Calculated properties

| Compound | System | Theory | Remark | Result |
|---|---|---|---|---|
| β-Si3N4 | iron incorporated on the silicon sublattice, net charge: -2, number of unpaired electrons: 4 | PBEsol | its small supercell probably lowers the symmetry; sensitive to a small gap between the defect's levels | stretching force constant between Fe and N (the 3 nearest N) 10.1 eV/Å²; stretching force constant between Fe and N (the 4th nearest N) 8.1 eV/Å² |
| amorphous carbon-doped silicon oxide (SiCOH) with a methyl/Si molar ratio of two thirds (represented by Si27C18O45H54) | one Cl2 molecule, at rest in the lowest-energy site of one cell, centered 2.81 Å from the nearest atom of the pristine glass, shortest contact Cl–O 2.67 Å | r²SCAN+rVV10 | the glass is a bond-switching model; for the intact gas, which may also react with the glass | Bader charge of the molecule -0.03 e; bond length in the molecule 1.995 Å; largest displacement of an atom of the glass 0.30 Å; strain energy of the glass 0.04 eV |